First-principles data

KAcTiO$_{4}$ [P4/nmm] | r²SCAN shifted to the HSE06 gap | real part of the refractive index at 589 nm with the electric field perpendicular to c: 2.02 | c-axis refractive index at 589 nm: 2.05
SrLaBi$_{2}$S$_{6}$ [P2$_{1}$/c] | r²SCAN shifted to the HSE06 gap + SOC | refractive index n$_{b}$ at 589 nm: 3.31 | RI at 589 nm (9° from the c axis): 3.71 | refractive index at 589 nm nearly normal to the bc plane: 3.96
FrYS$_{4}$ [P4/nbm] | r²SCAN+rVV10 shifted to the HSE06 gap | real part of the refractive index at 589 nm with the electric field perpendicular to c: 2.54 | c-axis refractive index at 589 nm: 2.24
AgFeBr$_{4}$ [P$\bar{4}$2c] | r²SCAN+U+rVV10 shifted to the HSE06 gap | real part of the refractive index at 589 nm with the electric field perpendicular to c: 2.21 | c-axis refractive index at 589 nm: 2.30
CsKSiSe$_{2}$S [C2/m] | r²SCAN+rVV10 shifted to the HSE06 gap | refractive index n$_{b}$ at 589 nm: 1.94 | RI at 589 nm (62° from the c axis): 2.08 | refractive index at 589 nm in a direction 23° from the a axis: 2.11
Ca$_{3}$B$_{2}$S$_{6}$ [C2/c] | r²SCAN shifted to the HSE06 gap | refractive index at 589 nm in a direction 43° from the a axis: 2.12 | RI at 589 nm (29° from the c axis): 2.33 | refractive index n$_{b}$ at 589 nm: 2.34
fergusonite YNbO$_{4}$ | r²SCAN shifted to the HSE06 gap | refractive index n$_{b}$ at 589 nm: 2.09 | refractive index at 589 nm nearly normal to the bc plane: 2.12 | RI at 589 nm (8° from the c axis): 2.20
Hf$_{3}$SnO$_{8}$ [P2] | r²SCAN shifted to the HSE06 gap | refractive index n$_{b}$ at 589 nm: 2.00 | refractive index at 589 nm in a direction 4° from the a axis: 2.04 | refractive index (589 nm, nearly ⊥ ab plane): 2.06